Computed values

crystal & case & theory & remark & result \\
\hline
amorphous Al2O3 with 7.2 OH per nm² & reaction O-H* + Si2H6 → O-SiH3* + SiH4, 1.11 nm² cell, gas at 10 Pa & transition-state theory on HSE06-D3(BJ)//r2SCAN+rVV10 & not checked against measurements; one patch of a glass that a learned potential made; other bonds change too; the slab has a lower form & Arrhenius activation energy for desorption of the gaseous product at 250 °C 0.24 eV; 250 °C desorption rate constant of the gaseous product, as log10(k/s⁻¹) 11.3 \\
gas-phase bond cleavage in In(O)H⁻ yielding InH + O⁻ & - & ωB97M-V//ωB97X-D3(BJ) & not checked against measurements & dissociation energy at 0 K 2.72 eV \\